First-principles data

Q: What does r2SCAN+rVV10 give for the reaction MoCl5 → MoCl4* + Cl* at a full inhibitor layer of (dimethylamino)trimethylsilane (bound by SiMe3(NMe2) → SiC5H14N* + ½ H2; 1.9 per nm²), less one molecule per cell, on clean Ru(0001) surface (1.57 nm² of surface per supercell) (remark: not checked against measurements)?
A: The transition-state level, with the zero of energy at the separated reactants is -5.50 eV, the ΔE‡ (from the adsorbed state) is 0.65 eV and the ΔE_TS, inhibited minus uninhibited surface, each at its best site is 0.32 eV.

Task: estimate the r2SCAN+rVV10 result for the reaction Si-O + H2 → Si-H + H-O of one molecule with one Si-O bond in amorphous SiO2 (at one 1.62 Å bond picked as typical, with the attacked Si bonded to 4 O, and the leaving O to 2 Si at an angle of 139° to the bond) (remark: barely checked against measurements; a learned potential made the glass; probably about 0.2 eV too low, to judge by coupled cluster on molecules; the highest of 2 saddles).
Answer: energy of the transition state with respect to the separated reactants (free molecule and glass) 2.72 eV and barrier height from the molecule's lowest-energy configuration adjacent to the bond 2.77 eV

Q: What does r2SCAN+rVV10 give for the reaction Ru(tmm)(CO)3 → Ru(tmm)(CO)2* + CO* (Ru(tmm)(CO)3 = tricarbonyl(trimethylenemethane)ruthenium) on bare W(110) (1.13 nm² cell) (remark: this method missed its lab check on barriers)?
A: The transition-state level, with the zero of energy at the separated reactants is -5.73 eV.

Task: estimate the HSE06-D3(BJ)//r2SCAN+rVV10 result for the reaction [C11H19O2]* + MoCl5 → Cl* + [C11H19O2]MoCl4 at a full inhibitor layer of 2,2,6,6-tetramethyl-3,5-heptanedione (enol) (bound by Hthd + NH2* → C11H19O2* + NH3; 1.7 per nm²) on amorphous Si3N4 with surface densities of 4.3 NH2 and 4.3 NH per nm² (1.16 nm² of surface per supercell) (remark: not checked against measurements; a structure isn't fully relaxed; from a constrained structure, not a true saddle; its edge-sharing tetrahedra may be unusually reactive; one patch of a glass that a learned potential made; the slab has a lower form).
Answer: transition-state level, with the zero of energy at the separated reactants 4.56 eV

Task: estimate the rev-vdW-DF2//r2SCAN+rVV10 result for the reaction Hf(NMe2)4 → Hf(NMe2)3* + NMe2* (Hf(NMe2)4 = tetrakis(dimethylamido)hafnium) at a full inhibitor layer of (dimethylamino)trimethylsilane (bound by SiMe3(NMe2) → SiC5H14N* + ½ H2; 2.0 per nm²) on bare Mo(110) (1.54 nm² cell) (remark: not checked against measurements; the inhibitors move aside, over an unknown barrier).
Answer: transition-state level, with the zero of energy at the separated reactants 1.00 eV, ΔE‡ (from the adsorbed state) 1.50 eV, ΔE_TS, inhibited minus uninhibited surface, each at its best site 3.74 eV and energy of the adsorbed products relative to the separated reactants 0.74 eV

Task: estimate the HSE06-D3(BJ)//r2SCAN+rVV10 result for the reaction O-[C3H9Si]* + Hf(OtBu)4 → O-Hf(OtBu)3* + [C3H9Si]OtBu (Hf(OtBu)4 = tetrakis(tert-butoxo)hafnium) at a full inhibitor layer of (dimethylamino)trimethylsilane (bound by SiMe3(NMe2) + H* → SiC3H9* + C2H7N; 2.5 per nm²), less one molecule per cell, on amorphous HfO2 with 6.7×10¹⁴ OH/cm² (1.19 nm² of surface per supercell) (remark: not checked against measurements; an unconfirmed saddle; one patch of a glass that a learned potential made).
Answer: transition-state level, with the zero of energy at the separated reactants 0.64 eV

Q: What does r2SCAN+rVV10 give for the reaction O-H* + Mo(MeCp)(CO)2(NO) → O-Mo(CO)2(NO)* + MeCpH (Mo(MeCp)(CO)2(NO) = dicarbonyl(methylcyclopentadienyl)(nitrosyl)molybdenum) at a full inhibitor layer of acetylacetone (enol) (bound by Hacac + OH* → C5H7O2* + H2O; 3.6 per nm²), less one molecule per cell, on amorphous Al2O3 with 7.2×10¹⁴ OH/cm² (1.11 nm² of surface per supercell) (remark: not checked against measurements; one patch of a glass that a learned potential made; the slab has a lower form)?
A: The transition-state level, with the zero of energy at the separated reactants is 1.15 eV, the ΔE‡ (from the adsorbed state) is 1.82 eV, the ΔE_TS, inhibited minus uninhibited surface, each at its best site is 0.97 eV, the energy of the adsorbed products relative to the separated reactants is 0.65 eV and the reaction energy from the separated reactants to the separated products is 0.77 eV.

Task: estimate the optB88-vdW//r2SCAN+rVV10 result for the reaction [C4H9S]* + MoCl5 → Cl* + [C4H9S]MoCl4* at a full inhibitor layer of butanethiol (bound by BuSH → C4H9S* + ½ H2; 5.6 per nm²) on bare TiN(100) (1.78 nm² cell) (remark: not checked against measurements; from a constrained structure, not a true saddle; the reference layer relaxed to a lower form; the top may be a constrained point on the way into the layer).
Answer: transition-state level, with the zero of energy at the separated reactants 1.14 eV

Q: What does r2SCAN on r2SCAN+rVV10 geometries give for the reaction B-O + H2 → B-H + H-O of one molecule with one B-O bond in borophosphosilicate glass (BPSG) with 3 B and 2 P atoms per 14 Si atoms (Si28B6P4O75 cell) (minimum over the sampled bonds of this type) (remark: barely checked against measurements; the glass is a bond-switching model; probably about 0.2 eV too low, to judge by coupled cluster on molecules; the attacked bond doesn't fully break)?
A: The energy of the transition state with respect to the separated reactants (free molecule and glass) is 0.95 eV.

Task: estimate the optB88-vdW//r2SCAN+rVV10 result for the reaction Hf(MeCp)2Me2 → C14H19Hf* + H* (by C-H scission; Hf(MeCp)2Me2 = dimethylbis(methylcyclopentadienyl)hafnium) on clean Pt(111) surface (1.07 nm² of surface per supercell) (remark: r2SCAN+rVV10 missed its lab check on barriers; a lower path may exist; its electronic state is in doubt).
Answer: transition-state level, with the zero of energy at the separated reactants -1.29 eV

Task: estimate the r2SCAN+rVV10 result for the reaction Hf(MeCp)2Me(OMe) → Hf(MeCp)2(OMe)* + Me* (Hf(MeCp)2Me(OMe) = methoxo(methyl)bis(methylcyclopentadienyl)hafnium) at a full inhibitor layer of 3-hexyne (bound by hexyne → C6H9* + ½ H2; 2.7 per nm²) on clean Cu(111) surface (1.48 nm² of surface per supercell) (remark: not checked against measurements; an unconfirmed saddle; the inhibitors move aside, over an unknown barrier).
Answer: transition-state level, with the zero of energy at the separated reactants 2.22 eV, ΔE‡ (from the adsorbed state) 2.94 eV and ΔE_TS, inhibited minus uninhibited surface, each at its best site 2.85 eV